According to vdW-DF2, cobalt incorporated on the aluminum sublattice (CoAl) in orthorhombic perovskite ScAlO3 (sublattice concentration 1/8) has a theoretical widest gap in the density of states around EF of 1.890 eV and a theoretical ε(lowest unoccupied) − ε(highest occupied) of 1.890 eV.

According to HISS, silver incorporated on the palladium sublattice (AgPd) (site 1 of 4) in Hf2Pd9Sn [P4/mmm] (sublattice concentration 1/18) has an average DOS within approximately ±0.4 eV of the Fermi level of 0.213 states/eV per atom.

According to GGA-PBEsol, Pb substituting for Al in Ti3Co4Al [P4/mmm] (1 in 4) has an average DOS within approximately ±0.4 eV of the Fermi level of 0.890 states/eV per atom, a spin polarisation of the electronic states near the Fermi level of 14.81 %, a cell spin magnetic moment of 10.78 Bohr magnetons and a maximum local spin moment of 0.762 Bohr magnetons.

At the r²SCAN level, bismuth incorporated on the tin sublattice (BiSn) in Ba2ScSnO6 [Fm-3m] (sublattice concentration 1/4) shows an average DOS within approximately ±0.4 eV of the Fermi level of 0.651 states/eV per atom.

At the HSEsol level, Pt2Ni3 (110) [I4/mmm] (7.6-Å-thick slab) (remark: doubtful: the cells may be in different spin or electronic states, so their differences needn't come from the stated change) shows an average DOS within approximately ±0.2 eV of the Fermi level of 0.291 states/eV per atom, a spin polarisation of the electronic states near the Fermi level of -7.48 % and a maximum local spin moment of 1.277 Bohr magnetons.

According to HSE, Co substituting for Ir in Y2IrNi3 [R-3m] (1 in 4) (remark: doubtful: it includes the strain energy of another functional's geometry) has a ΔE_sub of 1.16 eV.

According to HSE, Y2ZrP3 (100) [I4/mmm] (7.7-Å-thick slab) has an average DOS within approximately ±0.2 eV of the Fermi level of 0.255 states/eV per atom.

According to SOGGA, a (010)-cut slab of MoCr (around 11 Å thick, {110} surface in the parent cubic setting, substitutional V on the outermost Cr sites) has a vacuum work function of 4.72 eV.

According to HSE, calcium incorporated on the yttrium sublattice (CaY) in YAg2Si2 [I4/mmm] (sublattice concentration 1/5) has an average DOS within approximately ±0.4 eV of the Fermi level of 0.193 states/eV per atom.

At the r²SCAN level, niobium incorporated on the platinum sublattice (NbPt) in FeSi-type PtAl (sublattice concentration 1/16) shows a ΔE_sub of 3.16 eV.

At the GGA-PBEsol level, barium incorporated on the cesium sublattice (BaCs) in Cs2Li2HfSe4 [C222] (sublattice concentration 1/8) shows a ΔE_sub of 0.37 eV.

At the HSE level, Sr4Pd3Au5Sn2Ge6 [Fmm2] shows a theoretical VBM–CBM gap of 0.00 eV.

At the r²SCAN level, Ta4W3Mo4 (110) [C2/m] (4.4-Å-thick slab) shows a vacuum work function of 4.46 eV.

At the r²SCAN level, a neutral Pd vacancy (site 2 of 2) in CaYPd6 [P-6m2] (24-atom cell) shows an average outward displacement of the defect's nearest neighbors of -0.010 angstrom and a maximum atomic displacement in the host lattice of 0.185 angstrom.

According to r²SCAN+rVV10, Se substituting for Ge in GeSb2Te4 [R3m] (1 in 4) has a theoretical widest gap in the density of states around EF of 0.248 eV and a theoretical ε(lowest unoccupied) − ε(highest occupied) of 0.248 eV.

According to HSE, Cs4ZnCd3As4 [I-42m] has an enthalpy of mixing ΔH_mix from the P4/nmm end members CsCdAs and CsZnAs of 7.546 meV/atom.